Calculated properties

C$_{8}$Mo$_{3}$Si$_{5}$ (P3m1, trigonal), +1.5% biaxial strain in the (0001) plane, other dimensions held
functional: DFT-r2SCAN
⟨d$_{NN}$⟩: 1.938 angstrom
shortest bond length from Si to its first coordination sphere: 1.899 angstrom
longest center-to-vertex distance in the Si coordination polyhedron: 1.963 angstrom

BiCoS$_{3}$ (P4mm, tetragonal), +2% uniaxial strain along [001], other dimensions held
functional: DFT-PBEsol
⟨d$_{NN}$⟩: 2.310 angstrom
shortest bond length from Bi to its first coordination sphere: 2.824 angstrom
longest center-to-vertex distance in the Bi coordination polyhedron: 3.054 angstrom

GeS$_{2}$Sb$_{2}$Te$_{2}$, 2D sheet, +1.6% biaxial strain in its plane
functional: rVV10
⟨d$_{NN}$⟩: 2.850 angstrom
vertical distance between the top and bottom atoms: 10.78 angstrom
shortest bond length from Sb to its first coordination sphere: 2.741 angstrom
longest center-to-vertex distance in the Sb coordination polyhedron: 3.216 angstrom

Al$_{3}$AsPSb (P3m1, trigonal), -4.5% biaxial strain in the (0001) plane, other dimensions held
functional: DFT-r2SCAN
⟨d$_{NN}$⟩: 2.393 angstrom
shortest bond length from Al to its first coordination sphere: 2.337 angstrom
longest center-to-vertex distance in the Al coordination polyhedron: 2.601 angstrom

GeSc$_{2}$Se$_{2}$Te$_{2}$ (Imm2, orthorhombic), -3% biaxial strain in the (001) plane, other dimensions held
functional: DFT (LDA)
⟨d$_{NN}$⟩: 2.650 angstrom
shortest bond length from Te to its first coordination sphere: 2.694 angstrom

GeSi4C5 (Cm), +3% uniaxial strain along [010], other dimensions held
functional: DFT-PBE
⟨d$_{NN}$⟩: 1.910 angstrom
shortest bond length from Si to its first coordination sphere: 1.890 angstrom
longest center-to-vertex distance in the Si coordination polyhedron: 1.941 angstrom

C$_{5}$GeSi$_{4}$Sn$_{2}$ (Cm, monoclinic), +4.5% shear strain between [010] and [100]
functional: DFT-r2SCAN
⟨d$_{NN}$⟩: 1.960 angstrom
shortest bond length from C to its first coordination sphere: 1.853 angstrom
longest center-to-vertex distance in the C coordination polyhedron: 2.010 angstrom

LaLiO$_{7}$P$_{2}$ (I$\bar{4}$m2, tetragonal), on the lattice of LiLaSb2O7
functional: DFT (LDA)
⟨d$_{NN}$⟩: 1.887 angstrom
avg. NN distance at the P site (6 neighbors): 1.893 angstrom

RuNi2Ge (Fm-3m), on the lattice of RuNi2Cd
functional: DFT-PBEsol
⟨d$_{NN}$⟩: 2.584 angstrom
avg. NN distance at the Ge site (8 neighbors): 2.584 angstrom

MoSeTe, 2D sheet
functional: DFT-PBEsol
⟨d$_{NN}$⟩: 2.592 angstrom
vertical distance between the top and bottom atoms: 3.598 angstrom
lattice parameter a: 3.315 angstrom
avg. NN distance at the Mo site (6 neighbors): 2.629 angstrom

MoN$_{2}$Ti (P$\bar{3}$m1, trigonal), on the lattice of WMoN2
functional: DFT-PBEsol
⟨d$_{NN}$⟩: 2.154 angstrom
avg. NN distance at the Ti site (6 neighbors): 2.142 angstrom

ScGe2SbTe5 (P3m1), +0.75% shear strain between [11-20] and [0001]
functional: rev-vdW-DF2
⟨d$_{NN}$⟩: 2.929 angstrom
shortest bond length from Ge to its first coordination sphere: 2.906 angstrom
longest center-to-vertex distance in the Ge coordination polyhedron: 3.109 angstrom

In3GaAl2Sb6 (Cm), +2.4% uniaxial strain along [100], other dimensions held
functional: DFT-PBEsol
⟨d$_{NN}$⟩: 2.727 angstrom
shortest bond length from In to its first coordination sphere: 2.797 angstrom
longest center-to-vertex distance in the In coordination polyhedron: 2.861 angstrom

Mn$_{2}$P$_{2}$S$_{3}$Te$_{3}$, 2D sheet, +4% biaxial strain in its plane
functional: DFT-PBEsol
⟨d$_{NN}$⟩: 2.342 angstrom
vertical distance between the top and bottom atoms: 3.134 angstrom
shortest bond length from Mn to its first coordination sphere: 2.584 angstrom
longest center-to-vertex distance in the Mn coordination polyhedron: 2.804 angstrom

ScN (Fm-3m), on the lattice of InN
functional: DFT-PBE
⟨d$_{NN}$⟩: 2.350 angstrom
avg. NN distance at the Sc site (6 neighbors): 2.350 angstrom

BiInO$_{3}$ (R32, rhombohedral), +0.75% shear strain between [1-100] and [11-20]
functional: DFT-PBEsol
⟨d$_{NN}$⟩: 2.223 angstrom
shortest bond length from Bi to its first coordination sphere: 2.291 angstrom
longest center-to-vertex distance in the Bi coordination polyhedron: 2.474 angstrom